{"formula": "PaBe13", "sg": "Fm-3c", "xc": "r2SCAN", "N(EF) [per eV per atom]": 0.30}
{"formula": "HfNb3Fe8", "sg": "P3m1", "xc": "r2SCAN", "N(EF) [per eV per atom]": 0.80}
{"formula": "SrCu3Ga2", "sg": "Cmcm", "xc": "r2SCAN", "N(EF) [per eV per atom]": 0.42}
{"formula": "Sr2PdZnN", "sg": "P2_1/m", "xc": "r2SCAN", "N(EF) [per eV per atom]": 0.42}
{"formula": "TiRh4Zn2Si", "sg": "P4/mmm", "xc": "r2SCAN", "N(EF) [per eV per atom]": 0.23}
{"formula": "Ca4Ag2Sn", "sg": "R-3m", "xc": "r2SCAN", "N(EF) [per eV per atom]": 0.28}
{"formula": "La3Ni4P4", "sg": "Immm", "xc": "r2SCAN", "N(EF) [per eV per atom]": 0.44}
{"formula": "Zr4ZnAl", "sg": "I422", "xc": "r2SCAN", "N(EF) [per eV per atom]": 0.66}
{"formula": "NbNiIr", "sg": "P63/mmc", "xc": "r2SCAN", "N(EF) [per eV per atom]": 0.21}
{"formula": "Y2TaPt9", "sg": "P4/mmm", "xc": "r2SCAN", "N(EF) [per eV per atom]": 0.30}
{"formula": "CaRhPdP2", "sg": "I-4m2", "xc": "r2SCAN", "N(EF) [per eV per atom]": 0.47}
{"formula": "CaScZn10", "sg": "Pmmm", "xc": "r2SCAN", "N(EF) [per eV per atom]": 0.32}
{"formula": "SrNiSi", "sg": "P2_1/c", "xc": "r2SCAN", "N(EF) [per eV per atom]": 0.38}
{"formula": "Ti4RhC2Se", "sg": "P-6m2", "xc": "r2SCAN", "N(EF) [per eV per atom]": 0.30}
{"formula": "V2Rh3Si", "sg": "Cmmm", "xc": "r2SCAN", "N(EF) [per eV per atom]": 0.45}
{"formula": "Sr2Rh2Ir", "sg": "Immm", "xc": "r2SCAN", "N(EF) [per eV per atom]": 0.55}
{"formula": "Ca8Bi5Te", "sg": "I-4", "xc": "r2SCAN+rVV10", "N(EF) [per eV per atom]": 0.44}
{"formula": "BaNi2As4", "sg": "I4/mmm", "xc": "r2SCAN", "N(EF) [per eV per atom]": 0.39}
{"formula": "Ti2PdSi2", "sg": "P4/mbm", "xc": "r2SCAN", "N(EF) [per eV per atom]": 0.49}
{"formula": "Hf2Pt9Al", "sg": "P4/mmm", "xc": "r2SCAN", "N(EF) [per eV per atom]": 0.33}
{"formula": "Nb2CrIr9", "sg": "P4/mmm", "xc": "r2SCAN", "N(EF) [per eV per atom]": 0.53}
{"formula": "ThNiIn", "sg": "P-62m", "xc": "r2SCAN", "N(EF) [per eV per atom]": 0.51}
{"formula": "LaPt4ZnAl2", "sg": "R-3m", "xc": "r2SCAN", "N(EF) [per eV per atom]": 0.35}
{"formula": "TaCrNi", "sg": "Amm2", "xc": "r2SCAN", "N(EF) [per eV per atom]": 0.92}
{"formula": "La2VN3", "sg": "C2/c", "xc": "r2SCAN", "N(EF) [per eV per atom]": 0.30}
{"formula": "ZrAuZnGa", "sg": "Pmmm", "xc": "r2SCAN", "N(EF) [per eV per atom]": 0.44}
{"formula": "La4MnGa12", "sg": "Im-3m", "xc": "r2SCAN", "N(EF) [per eV per atom]": 0.40}
{"formula": "Sr2NiRh3", "sg": "R-3m", "xc": "r2SCAN", "N(EF) [per eV per atom]": 0.84}
{"formula": "CoNi2Rh9", "sg": "P4/mmm", "xc": "r2SCAN", "N(EF) [per eV per atom]": 0.90}
{"formula": "La2Ir4CuSi3", "sg": "P-4m2", "xc": "r2SCAN", "N(EF) [per eV per atom]": 0.53}
{"formula": "Y2MgPt4Ga3", "sg": "P-4m2", "xc": "r2SCAN", "N(EF) [per eV per atom]": 0.40}
{"formula": "NiIrGa", "sg": "C2/m", "xc": "r2SCAN", "N(EF) [per eV per atom]": 0.45}